Simulation summary

With HISS, we obtain for the (100) facet of Na₄GaI₅ (space group C2/m) (6.6 Å film) a computed band gap of 3.51 eV.
With r2SCAN-L, we obtain for Cs2PbSn2Te4 (space group C2/m) a computed band gap of 0.89 eV.
Calculations on SrAuAg (space group P-6m2) with PBEsol yield a computed band gap of 0.00 eV.
With r2SCAN, we obtain for Sr₄MgZnSbAs₃ (space group Cm) a computed band gap of 0.80 eV.
Calculations on the (010) facet of CdSnZnO₃ (space group P2₁/m) (8.8 Å film) with HSE06 yield a computed band gap of 1.80 eV.
With HSEsol, we obtain for the (110) facet of Rh₃Ni (space group Pmmm) (4.3 Å film) a computed band gap of 0.00 eV.
Calculations on NbRh5In4 (space group P4/mmm) with vdW-DF3-opt2 yield a computed band gap of 0.00 eV.
With DD-r2SCANH, we obtain for Ca₂NbN₃ (space group C2/c) a computed band gap of 2.33 eV.
With PBEsol, we obtain for Li2MgZnN2 (space group R3m) a computed band gap of 1.41 eV.
With HSEsol, we obtain for a (10-10) film of CsBr (about 13 Å thick) a computed band gap of 4.83 eV.
Calculations on the (112̄0) facet of CaHgBr₂ (space group R3̄m) (4.1 Å film) with MVS yield a computed band gap of 3.14 eV.
Calculations on CaMgCu₄Si₂Se₆Te₂ (space group Cm) with LAK yield a computed band gap of 1.38 eV.
Calculations on the (100) facet of ScMnSi (space group P4/nmm) (7.5 Å film) with HSE06 yield a computed band gap of 0.00 eV.
With PBEsol, we obtain for the (001) facet of KAsF₆ (space group C2/m) (4.2 Å film) a computed band gap of 5.85 eV.
With DD-r2SCANH, we obtain for Zn₂HgS₃ (space group P1) a computed band gap of 1.86 eV.
With HSE06, we obtain for the (110) facet of Nb₂Mo₂CN₃ (space group P2/m) (10.2 Å film) a computed band gap of 0.00 eV.
Calculations on a (11-20) film of LaCrAs2 (about 8 Å thick (on the ordered crystal's own axes)) with HSE06 yield a computed band gap of 0.00 eV.
Calculations on VP₄ (space group C2/c) with HSE06 yield a computed band gap of 0.00 eV.
With r2SCAN, we obtain for the (100) facet of GaAl₃BAs₅ (space group Imm2) (5.8 Å film) a computed band gap of 0.00 eV.
Calculations on PtIn5 (space group P21/m) with HSE06 yield a computed band gap of 0.00 eV.
Calculations on the (010) facet of InAl₃P₃As (space group Cm) (6.0 Å film) with r2SCAN yield a computed band gap of 0.79 eV.
With r2SCAN, we obtain for Cu4Zn2SiGeS4Te4 (space group Amm2) a computed band gap of 0.00 eV.
With HSE06, we obtain for the (010) facet of SrPt₂InSb (space group P2₁/m) (4.5 Å film) a computed band gap of 0.00 eV.
Calculations on the (112̄0) facet of NaBC (space group P6₃/mmc) (8.4 Å film) with HSE06 yield a computed band gap of 1.88 eV.
Calculations on the (010) facet of SnGe₃Se₃Te (space group Cm) (10.1 Å film) with HSE06 yield a computed band gap of 1.19 eV.
With LDA, we obtain for K₂HfH₂F₄ (space group Amm2) a computed band gap of 3.51 eV.
With BLYP, we obtain for TaNb₅W₄Mo₂ (space group I4mm) a computed band gap of 0.00 eV.
With HSE06, we obtain for CdZn₄Te₅ (space group Cm) a computed band gap of 1.95 eV.
With HSE06, we obtain for the (100) surface of PbCuF4 (space group C2/m) (11.7 Å film) a computed band gap of 3.76 eV.
With PBEsol+DMFT, we obtain for the (311) facet of Cu3Au-type VPt₃ (4.7 Å film) a computed band gap of 0.00 eV.
Calculations on MnAl₄ (space group I4/m) with LDA yield a computed band gap of 0.00 eV.
Calculations on Zr₃Fe₂Ir (space group P4/mmm) with HISS yield a computed band gap of 0.00 eV.